When the reaction Mo(NH3)Cp2* → Mo(NH3)(Cp)* + (Cp)* on Mo/N-terminated β-Mo2N(001) is calculated with rev-vdW-DF2 (remark: this method puts whole depositions too far uphill; an adsorbate's ring lies on the surface, and has nearly left its metal), the ΔE of reaction with adsorbates at infinite separation is -0.07 eV.
When Na on Ga's site in wurtzite GaN (P63mc) (charge +1, 3 unpaired electrons, no free-carrier scattering, 1e20 defects/cm³) is calculated with HSE06 (partly with r2SCAN force constants) + T-matrix and Boltzmann transport (remark: the same calculation in r2SCAN missed its lab check on dopants that give free carriers; leaves out scattering by the defect's spin or reorientation; the change in the bonds probably reaches beyond the atoms calculated; from a small supercell, whose images affect the defect strongly), the mean phonon-defect scattering rate at 1 THz (mass perturbation only) is 0.019 ns⁻¹, the mean phonon-defect scattering rate at 1.5 THz (mass perturbation only) is 0.093 ns⁻¹, the mean phonon-defect scattering rate at 2 THz (mass perturbation only) is 0.29 ns⁻¹, the mean phonon-defect scattering rate at 3 THz (mass perturbation only) is 1.4 ns⁻¹, the mean phonon-defect scattering rate at 4 THz (mass perturbation only) is 4.7 ns⁻¹ and the mean phonon-defect scattering rate at 6 THz (mass perturbation only) is 36 ns⁻¹.
When adsorbed AlHI2 → adsorbed AlHI + adsorbed I on η2-CuAl(001) with Al/Cu termination, lattice axes labelled so that b < c < a is calculated with r2SCAN+rVV10//rev-vdW-DF2 (remark: this method puts whole depositions too far uphill), the ΔE of reaction with adsorbates at infinite separation is -0.10 eV.
When O_i in the interfacial region of SiO2 on Si(110) (9.3 Å into the Si from interface 1, bonded to 2 Si at charge 0) is calculated with HISS (remark: one site in one model; shallow levels aren't counted), the charge state of lowest formation energy over the whole Si band gap is 0.00 e.
We ran RPBE//rev-vdW-DF2 on SiH3Cl* → SiH3* + Cl*, Ni/Si-terminated NiSi(111), 1.9 Me-amd nm⁻² precoverage (1.54 nm² cell, Me-amd: N,N'-dimethylacetamidinate) (remark: an adsorbed state may be short-lived; the saddle has no imaginary mode on a rigid slab; the layer rearranges into a higher form than its reference, and a lower one may exist; the search may have missed a lower arrangement of the layer; a lower path, on which other bonds change too, may exist; the barrier may be too low, as DFT didn't follow the whole path; getting through the layer probably has a higher barrier) and found that its reaction barrier measured from the adsorbed reactant is 0.59 eV.
When CH2 adsorbed on Rh(111) precovered with 1.9 (Cp) per nm² (1.57 nm² cell) is calculated with RPBE//rev-vdW-DF2 (remark: the same calculation in rev-vdW-DF2 missed its lab check on clean surfaces; the clean surface's cell may differ in width), the ΔE_ads relative to the clean surface (positive = weaker adsorption) is 0.12 eV.
We ran r2SCAN on an O atom (bonded to 1 In and 2 Ga; 2.76 Å from the defect) at interstitial H (charge -1; as H on metal; nearest metals Ga at 1.7 Å, In at 1.9 Å, Ga at 3.0 Å, Ga at 3.3 Å and In at 3.3 Å) in amorphous In-Ga-O with In:Ga = 1:2 (remark: not checked against measurements; a learned potential made the glass; usually not the lowest form at this charge; without the cell's charged background, about 0.2 eV higher per unit of positive charge; with the core hole its sign may differ) and found that its initial-state O 1s core-level shift (CLS) from the mean O binding energy in the defect-free film is 0.10 eV and its O 1s binding energy shift without final-state effects, relative to the same atom in the absence of the defect is -0.12 eV.
When Hf migration by the vacancy mechanism in RuAl (Pm-3m) (starting from Hf on Ru's site and a vacancy of Ru, whose lowest pair has Hf moved to Al's site) is calculated with r2SCAN (remark: not checked against measurements; an upper bound; activation energies built on it missed their lab check), the migration barrier in all three dimensions is 2.67 eV and the energy of the highest solute–vacancy exchange transition state above the lowest-energy solute–vacancy pair is 1.91 eV.
When the Ge–H oxidation reaction of GeH(GeH3)(OH)-H (a model cluster for germanium) with the HO2⁻ ion in aqueous solution (extra explicit H2O: 3, etchant: 1 M, path: alternative to the lowest found, mechanism: one-step oxidation) is calculated with LC-ωPBE-D3(BJ)/SMD//B3LYP-D4 (remark: this method missed its lab check; ωB97M-V's barriers for Ge and SiGe are far above those from measured etch rates), the Gibbs free energy barrier at 25 °C (largest rise from the reactants or any preceding minimum) is 139.8 kJ/mol.
When Ir(acac)(CO)2(a) → Ir(CH3C(O)CC(CH3)O)(CO)2(a) + H(a) over Ir(111) with 3.7 nm⁻² of preadsorbed NH (1.61 nm² cell, acac: acetylacetonate) is calculated with rev-vdW-DF2 (remark: the layer has a lower arrangement that the search missed; the barrier may be far too high, as the path may not begin at the reactant's lowest pose; the search may have missed a lower arrangement of the layer), the C-H bond length in the transition state (breaking bond) is 1.47 angstrom, the abs(ν_imag) at the TS, rigid slab is 698 1/cm, the net atomic Bader charges summed over the adsorbate in the transition state is -0.43 e and the E_ZPE(TS) − E_ZPE(IS) is -0.19 eV.
When SiO2(101)-supported Ni_2 (α-cristobalite phase, 2.4 –OSiMe3 and 2.4 –OH per nm² of surface) (lowest-energy structure found, unreacted with the surface) is calculated with HSE06+D3(BJ)//r2SCAN+rVV10 (remark: the same calculation in r2SCAN+rVV10 missed its lab check; an atom lies within the surface; rests on an intact structure that is metastable against reacting with the surface), the E_bind per atom, free-atom reference (positive = stable) is 1.49 eV.
When the aqueous conversion of [Zn(C6H6NO6)(H2O)2]⁻ (octahedral, singlet, ligand bound by 1 amine N and 3 carboxyl O) to [Zn(C6H6NO6)(H2O)3]⁻ (octahedral, singlet, ligand bound by 1 amine N and 2 carboxyl O) (balanced by liquid water; ligand, in any protonation state: nitrilotriacetate) is calculated with ωB97M-V/SMD//B3LYP-D4 with 12 explicit outer waters and a learned potential's vibrations (remark: not checked against measurements; unsure by about 10 kJ/mol), the change in standard Gibbs free energy at 25 °C is 2.0 kJ/mol.
We ran CCSD(T)//ωB97X-D3(BJ) on the formation of Ni(SiClF2)Cl from NiCl2 and SiF2 via gas-phase insertion (remark: the same calculation in ωB97M-V missed its lab check on activation energies; its basis overbinds saddles with such heavy atoms, so the barrier is probably too low) and found that its TS enthalpy at 298 K vs. separated reactants (triplet path, step 2 of 2) is -86.7 kJ/mol.
We ran r2SCAN on the Si_Hf–Si_Hf center in zircon-type hafnium orthosilicate (charge +2, C1 symmetry, local vibrational mode: the highest of 4 found about its light atoms, in a phonon gap) (remark: its lab check passed, but had no case like this; further local modes may be missing) and found that its ν_harm is 753 1/cm and its harmonic vibrational wavenumber with ³⁰Si substituted for ²⁸Si at both Si atoms of the defect is 748 1/cm.
We ran rev-vdW-DF2 on a single Pd_N substitution 4.3 Å below the (100) surface of TiN (remark: this method missed its lab check on pure metals) and found that its substitutional formation energy of Pd on the N site relative to bulk Pd and NH3(g) − 3/2 H2 is 6.26 eV.
We ran PBE0-D3(BJ)//ωB97X-D3(BJ) on the gas-phase reaction MoO(OH)2Cl2 + H2O → MoO(OH)3Cl + HCl (remark: the same calculation in ωB97M-V missed its lab check on activation energies; the saddle lies below the separated products) and found that its singlet TS enthalpy relative to isolated reactants (T = 298 K) is 2.3 kJ/mol.